DFT results

One Kr atom in amorphous ZrSiO4 was studied in transition-state theory on r2SCAN+rVV10 (remark: not checked against measurements; a learned potential made the glass; uncertain by an order of magnitude or more; a real film may be far more permeable; in some cells what the saddle joins is unconfirmed), where its decadic logarithm of the gas permeability coefficient in mol/(m s Pa), low-concentration limit, 25 °C, median of 5 model cells equals -69.1, its decadic logarithm of the gas permeability coefficient in mol/(m s Pa), low-concentration limit, 200 °C, median of 5 model cells equals -48.9, its decadic logarithm of the gas permeability coefficient in mol/(m s Pa), low-concentration limit, 400 °C, median of 5 model cells equals -38.7 and its decadic logarithm of the gas permeability coefficient in mol/(m s Pa), low-concentration limit, 900 °C, median of 5 model cells equals -28.3.

Within transition-state theory on r2SCAN on r2SCAN+rVV10 geometries, one Ar atom in non-crystalline Ta₃N₅ (remark: not checked against measurements; a learned potential made the glass; uncertain by an order of magnitude or more; a real film may be far more permeable; in some cells a lower path may be missing, or what the saddle joins is unconfirmed, or the barrier is only a lower bound for its path) is found to have a decadic logarithm of the gas permeability coefficient in mol/(m s Pa), low-concentration limit, 25 °C, median of 5 model cells of -117.2, a decadic logarithm of the gas permeability coefficient in mol/(m s Pa), low-concentration limit, 200 °C, median of 5 model cells of -79.2 and a decadic logarithm of the gas permeability coefficient in mol/(m s Pa), low-concentration limit, 400 °C, median of 5 model cells of -60.0.

One Cl2 molecule in non-crystalline TiSi₂O₆ (at one cell's bottleneck, in a ring of 2 Ti, 4 Si and 6 O atoms, centred 2.27 Å from the nearest atom of the undisturbed glass, closest contact Cl to O 2.69 Å) was studied in transition-state theory on r2SCAN+rVV10 (remark: not checked against measurements; a learned potential made the glass; bonds of the glass change; for the intact gas, which may also react with the glass; uncertain by an order of magnitude or more; a real film may be far more permeable), where its cell-specific log10 permeability (mol/(m s Pa), dilute gas, T = 200 °C) equals -32.0, its cell-specific log10 permeability (mol/(m s Pa), dilute gas, T = 400 °C) equals -27.3 and its cell-specific log10 permeability (mol/(m s Pa), dilute gas, T = 900 °C) equals -22.5.

One NH3 molecule in fluorine-doped silicate glass (SiOF) with 7 at% F (Si₃₆F₈O₆₈ supercell) (at one cell's bottleneck, in a ring of 10 Si and 10 O atoms, centred 2.28 Å from the nearest atom of the undisturbed glass, closest contact H to O 2.07 Å) was studied in transition-state theory on r2SCAN+rVV10 (remark: not checked against measurements; the glass is a bond-switching model; may hold only below about 10^5 Pa; uncertain by an order of magnitude or more; a real film may be far more permeable), where its cell-specific log10 permeability (mol/(m s Pa), dilute gas, T = 25 °C) equals -18.2.

One N2 molecule in amorphous Zr2Al2O7 (at one cell's bottleneck, in a ring of 3 Al, 2 Zr and 5 O atoms, centred 0.52 Å from the nearest atom of the undisturbed glass, closest contact N to O 2.16 Å) was studied in transition-state theory on r2SCAN+rVV10 (remark: not checked against measurements; a learned potential made the glass; bonds of the glass change; for the intact gas, which may also react with the glass; uncertain by an order of magnitude or more; a real film may be far more permeable), where its cell-specific log10 permeability (mol/(m s Pa), dilute gas, T = 25 °C) equals -87.5, its cell-specific log10 permeability (mol/(m s Pa), dilute gas, T = 200 °C) equals -60.8 and its cell-specific log10 permeability (mol/(m s Pa), dilute gas, T = 400 °C) equals -47.3.

Within transition-state theory on PBE0-D3(BJ) on r2SCAN+rVV10 geometries, one HF molecule in SiOₓ (amorphous, x = 1.5, cell formula Si₄₄O₆₆) (remark: not checked against measurements; the glass is a bond-switching model; may hold only below about 10^2 Pa; uncertain by an order of magnitude or more; a real film may be far more permeable; in some cells a lower path may be missing) is found to have a decadic logarithm of the gas permeability coefficient in mol/(m s Pa), low-concentration limit, 25 °C, median of 5 model cells of -19.6.

Within transition-state theory on r2SCAN+rVV10, one triplet O2 molecule in non-crystalline HfAl₂O₅ (bottleneck of one cell, d(center–nearest atom) = 1.74 Å in the unperturbed host, guest–host d_min = 1.92 Å for O···Al) (remark: not checked against measurements; a learned potential made the glass; bonds of the glass change; the search can miss sites where the gas takes an electron or reacts; for the intact gas, which may also react with the glass; what the saddle joins is unconfirmed; the gas is partly an ion, which semilocal DFT favours; some of the gas's spin passes to the glass; one of the path's saddles is unconfirmed, so the barrier may be too low; a lower path may be missing; the top is approximate, as no saddle converged; uncertain by an order of magnitude or more; a real film may be far more permeable) is found to have a cell-specific log10 permeability (mol/(m s Pa), dilute gas, T = 25 °C) of -88.5, a cell-specific log10 permeability (mol/(m s Pa), dilute gas, T = 200 °C) of -61.7 and a cell-specific log10 permeability (mol/(m s Pa), dilute gas, T = 400 °C) of -48.1.

One Ar atom in non-crystalline Ga₂O₃ was studied in transition-state theory on r2SCAN+rVV10 (remark: not checked against measurements; a learned potential made the glass; uncertain by an order of magnitude or more; a real film may be far more permeable; in some cells a lower path may be missing, or the top is approximate, as no saddle converged, or one of the path's saddles is unconfirmed, so the barrier may be too low, or what the saddle joins is unconfirmed), where its decadic logarithm of the gas permeability coefficient in mol/(m s Pa), low-concentration limit, 25 °C, median of 5 model cells equals -83.4, its decadic logarithm of the gas permeability coefficient in mol/(m s Pa), low-concentration limit, 200 °C, median of 5 model cells equals -57.9 and its decadic logarithm of the gas permeability coefficient in mol/(m s Pa), low-concentration limit, 400 °C, median of 5 model cells equals -44.9.

Within transition-state theory on r2SCAN+rVV10, one triplet O2 molecule in SiOₓ (amorphous, x = 1.75, cell formula Si₄₀O₇₀) (at one cell's bottleneck, in a ring of 8 Si and 8 O atoms, centred 2.3 Å from the nearest atom of the undisturbed glass, closest contact O to O 2.65 Å) (remark: not checked against measurements; the glass is a bond-switching model; the search can miss sites where the gas takes an electron or reacts; uncertain by an order of magnitude or more; a real film may be far more permeable) is found to have a cell-specific log10 permeability (mol/(m s Pa), dilute gas, T = 200 °C) of -16.2, a cell-specific log10 permeability (mol/(m s Pa), dilute gas, T = 400 °C) of -15.7 and a cell-specific log10 permeability (mol/(m s Pa), dilute gas, T = 900 °C) of -15.1.

Within transition-state theory on r2SCAN+rVV10, one H2O molecule in non-crystalline GeS₂ (at one cell's bottleneck, in a ring of 9 Ge and 9 S atoms, centred 2.72 Å from the nearest atom of the undisturbed glass, closest contact H to S 2.31 Å) (remark: not checked against measurements; a learned potential made the glass; a lower path may be missing; uncertain by an order of magnitude or more; a real film may be far more permeable) is found to have a cell-specific log10 permeability (mol/(m s Pa), dilute gas, T = 200 °C) of -13.2 and a cell-specific log10 permeability (mol/(m s Pa), dilute gas, T = 400 °C) of -13.4.

One H2 molecule in non-crystalline GeSe₂ (bottleneck of one cell, d(center–nearest atom) = 2.59 Å in the unperturbed host, guest–host d_min = 2.77 Å for H···Se) was studied in transition-state theory on r2SCAN+rVV10 (remark: not checked against measurements; a learned potential made the glass; uncertain by an order of magnitude or more; a real film may be far more permeable), where its cell-specific log10 permeability (mol/(m s Pa), dilute gas, T = 25 °C) equals -19.0, its cell-specific log10 permeability (mol/(m s Pa), dilute gas, T = 200 °C) equals -16.7 and its cell-specific log10 permeability (mol/(m s Pa), dilute gas, T = 400 °C) equals -15.5.

One Kr atom in non-crystalline La₂Si₂O₇ was studied in transition-state theory on PBE0-D3(BJ) on r2SCAN+rVV10 geometries (remark: not checked against measurements; a learned potential made the glass; uncertain by an order of magnitude or more; a real film may be far more permeable; in some cells a lower path may be missing, or the top is approximate, as no saddle converged, or what the saddle joins is unconfirmed, or one of the path's saddles is unconfirmed, so the barrier may be too low, or the energy may include a settling of the glass, or the gas only turns or shifts at the saddle), where its decadic logarithm of the gas permeability coefficient in mol/(m s Pa), low-concentration limit, 25 °C, median of 5 model cells equals -72.9, its decadic logarithm of the gas permeability coefficient in mol/(m s Pa), low-concentration limit, 200 °C, median of 5 model cells equals -51.3, its decadic logarithm of the gas permeability coefficient in mol/(m s Pa), low-concentration limit, 400 °C, median of 5 model cells equals -40.4 and its decadic logarithm of the gas permeability coefficient in mol/(m s Pa), low-concentration limit, 900 °C, median of 5 model cells equals -29.3.